With DFT-HSE06, we obtain for a fluorine-on-oxygen substitution neighboring a scandium-on-hafnium substitution (FO–ScHf) in ferroelectric orthorhombic HfO2 (charge +1, spin 1/2, on the O site with 3 Hf at a mean 2.10 Å, about C1 symmetry, nucleus: Hf with 7 O at 2.09 to 2.21 Å, 2.14 Å from the atom with the most spin) (remark: a lower, rearranged state exists; the electron may be partly the host's own; the isotropic part lacks core polarization) an A_iso(¹⁷⁷Hf) of -20.5 MHz and a ¹⁷⁷Hf dipolar HFC A_dip (A∥ = A_iso + 2A_dip) of -0.79 MHz.

Calculations on a lanthanum-on-hafnium substitution neighboring a hydrogen interstitial defect (La_{Hf}–H_{i}) in zircon-type HfSiO4 (charge +1, spin 1/2, about C1 symmetry, nucleus: Hf with 8 O at 2.03 to 2.30 Å, 2.08 Å from the atom with the most spin) with PBEsol on HSE06 geometries (remark: the defect's images may have set the spin's place; the isotropic part lacks core polarization) yield an A_iso(¹⁷⁷Hf) of -12.6 MHz and a ¹⁷⁷Hf dipolar HFC A_dip (A∥ = A_iso + 2A_dip) of -0.44 MHz.

With DD-PBE0 on HSE06 geometries, we obtain for an antimony-on-hafnium substitution (SbHf) in ordered Hf0.5Zr0.5O2 (space group #7) (polar orthorhombic phase, Hf and Zr in alternate (001) planes, charge 0, spin 1/2, about C1 symmetry, nucleus: Hf with 7 O at 2.06 to 2.26 Å, 3.69 Å from the atom with the most spin) (remark: this charge is never the stable one; the isotropic part lacks core polarization) an A_iso(¹⁷⁷Hf) of 4.41 MHz and a ¹⁷⁷Hf dipolar HFC A_dip (A∥ = A_iso + 2A_dip) of 0.66 MHz.